First-principles data

Task: estimate the vdW-DF2 result for acetic acid adsorbed on Pt(111), with a quarter layer of O in fcc hollows (2×2) (coverage 0.94 per nm², reacted: split into C2H3O (on O and Pt) and OH (on Pt), 1 C-O bond opened) (remark: not checked against measurements; other products may be lower).
Answer: reactive chemisorption energy, gas-phase reference (negative = exothermic) -0.42 eV

Q: What does ωB97M-V//r2SCAN+rVV10 give for SiH2I2 adsorbed on bare bixbyite In2O3(111) (coverage 0.56 per nm², reacted: split into SiH2I (on O) and I (on In), 1 I-Si bond opened) (remark: not checked against measurements; other products may be lower)?
A: The reactive chemisorption energy, gas-phase reference (negative = exothermic) is -3.95 eV.

Q: What does rev-vdW-DF2//r2SCAN+rVV10 give for HBr on the clean rutile GeO2(110) surface (coverage 0.93 per nm², reacted: split into Br (on Ge) and H (on O), 1 Br-H bond opened) (remark: not checked against measurements; depends on the slab's thickness)?
A: The reactive chemisorption energy, gas-phase reference (negative = exothermic) is -1.67 eV.

Task: estimate the RPBE result for HBr(ads) on clean Ru(10-10) (coverage 1.09 per nm², reacted: split into Br (on Ru) and H (on Ru), 1 Br-H bond opened) (remark: the same calculation in r2SCAN+rVV10 missed its lab check; other products may be lower).
Answer: reactive chemisorption energy, gas-phase reference (negative = exothermic) -2.04 eV

Task: estimate the vdW-DF2 result for CF2 adsorbed on bare WC(0001), ending in W (coverage 1.14 per nm², reacted: split into CF (on W) and F (on W), 1 C-F bond opened) (remark: the same calculation in r2SCAN+rVV10 missed its lab check; other products may be lower).
Answer: reactive chemisorption energy, gas-phase reference (negative = exothermic) -4.69 eV

Task: estimate the RPBE-D3//r2SCAN+rVV10 result for N2O adsorbed on Si0.5Ge0.5(100)-(2×1), with one Cl on each dimer atom (coverage 0.82 per nm², reacted: split into N2 (unbound) and O (on Si), 1 N-O bond opened) (remark: not checked against measurements; one random arrangement of the alloy; other products may be lower).
Answer: reactive chemisorption energy, gas-phase reference (negative = exothermic) -3.65 eV

Task: estimate the ωB97M-V//r2SCAN+rVV10 result for adsorbed N2O on clean GaAs(110) (coverage 0.74 per nm², reacted: split into N2 (unbound) and O (on Ga), 1 N-O bond opened) (remark: the same calculation in r2SCAN+rVV10 missed its lab check; other products may be lower).
Answer: reactive chemisorption energy, gas-phase reference (negative = exothermic) -2.61 eV

Q: What does r2SCAN+rVV10 give for SiH2(NHtBu)2 adsorbed on bare rutile TiO2(110) (coverage 0.65 per nm², reacted: its Si on 1 O, rearranged, and in the adsorbate 1 Si-H bond opened and 1 N-H bond formed) (remark: not checked against measurements; electrons probably enter the slab's conduction band, so it's sensitive to the cell and method; depends on the slab's thickness; other products may be lower)?
A: The reactive chemisorption energy, gas-phase reference (negative = exothermic) is -2.64 eV.

Q: What does r2SCAN+rVV10 give for O3 adsorption on GaN(0001) with Cl coverage of three quarters relative to the top Ga atoms (coverage 0.95 per nm², reacted: 2 of its O on 1 Ga, Cl came loose from the slab, and in the surface 4 Ga-Cl bonds opened and 2 Ga-Cl bonds formed) (remark: not checked against measurements; the slab has an unscreened polarization field; other products may be lower)?
A: The reactive chemisorption energy, gas-phase reference (negative = exothermic) is -0.57 eV.

Task: estimate the RPBE-D3//r2SCAN+rVV10 result for N adatom on clean m-WO3(001) (coverage 0.92 per nm², reacted: NO (with O from the surface, on W)) (remark: not checked against measurements; other products may be lower).
Answer: reactive chemisorption energy, gas-phase reference (negative = exothermic) -2.08 eV

Task: estimate the rev-vdW-DF2//r2SCAN+rVV10 result for adsorbed SiH2Cl2 on fluorinated monoclinic-phase ZrO2(001) with a bridging F density of 7.5 nm⁻² (coverage 0.93 per nm², reacted: split into SiH2Cl (on O and Zr) and Cl (on Zr), 1 Si-Cl bond opened) (remark: not checked against measurements; other products may be lower).
Answer: reactive chemisorption energy, gas-phase reference (negative = exothermic) -1.51 eV

Q: What does r2SCAN+rVV10 give for B2H6 adsorbed on hydroxylated wurtzite ZnO(0001), with 5.6 bridging OH per nm² (coverage 0.92 per nm², reacted: 1 of its B on 1 O, 1 of its H on 1 Zn, rearranged, and in the adsorbate 1 B-H bond opened, and in the surface 4 Zn-O bonds opened) (remark: not checked against measurements; the slab has an unscreened polarization field; other products may be lower)?
A: The reactive chemisorption energy, gas-phase reference (negative = exothermic) is -1.63 eV.

Q: What does rev-vdW-DF2//r2SCAN+rVV10 give for CoCp(CO)2 adsorbed on a free monolayer of MoS2, with one top S in 16 missing (coverage 0.72 per nm², reacted: split into CoC6H5O (unbound) and CO (on Mo), 1 Co-C bond opened and 1 Co-O bond formed) (remark: not checked against measurements; other products may be lower)?
A: The reactive chemisorption energy, gas-phase reference (negative = exothermic) is -0.77 eV.

Task: estimate the rev-vdW-DF2 result for SiMe4 adsorbed on bare TiN(111), ending in Ti (coverage 1.08 per nm², reacted: split into SiC4H7 (on Ti) and 5 × H (on Ti), 5 C-H bonds opened) (remark: the same calculation in r2SCAN+rVV10 missed its lab check; other products may be lower).
Answer: reactive chemisorption energy, gas-phase reference (negative = exothermic) -5.30 eV

Task: estimate the rev-vdW-DF2//r2SCAN+rVV10 result for O2 adsorbed on bare Ge(111), with adatoms and rest atoms (2×2) (coverage 0.60 per nm², reacted: 2 of its O on 1 Ge, inserted into a surface bond, and in the surface 1 Ge-Ge bond opened) (remark: the same calculation in r2SCAN+rVV10 missed its lab check; other products may be lower).
Answer: reactive chemisorption energy, gas-phase reference (negative = exothermic) -2.06 eV

Q: What does rev-vdW-DF2//r2SCAN+rVV10 give for ClF3 adsorbed on bare bixbyite-structured Y2O3(111) (coverage 0.52 per nm², reacted: split into F2Cl (on Y) and F (on Y), 1 Cl-F bond opened) (remark: not checked against measurements; the gap nearly closes, so it's sensitive to the cell and method)?
A: The reactive chemisorption energy, gas-phase reference (negative = exothermic) is -4.54 eV.

Q: What does vdW-DF2 give for B2H6(ads) on clean Ti(0001) (coverage 0.84 per nm², reacted: split into BH2 (on Ti), BH3 (on Ti) and H (on Ti), 3 B-H bonds opened) (remark: the same calculation in r2SCAN+rVV10 missed its lab check)?
A: The reactive chemisorption energy, gas-phase reference (negative = exothermic) is -3.45 eV.

Task: estimate the r2SCAN+rVV10 result for acetic acid adsorbed on amorphous Si3N4 with 4.3 F and 4.3 NH per nm² (coverage 0.86 per nm², reacted: split into C2H3O2 (on Si) and H (on N), 1 O-H bond opened) (remark: not checked against measurements; one small patch, and a learned potential made the glass; the surface is metastable, as it has a lower form; other products may be lower).
Answer: reactive chemisorption energy, gas-phase reference (negative = exothermic) -1.02 eV

Task: estimate the rev-vdW-DF2//r2SCAN+rVV10 result for CF2 adsorbed on bare Si(111), with adatoms and rest atoms (2×2) (coverage 0.65 per nm², reacted: split into CF (on Si) and F (on Si), 1 C-F bond opened) (remark: the same calculation in r2SCAN+rVV10 missed its lab check; other products may be lower).
Answer: reactive chemisorption energy, gas-phase reference (negative = exothermic) -3.73 eV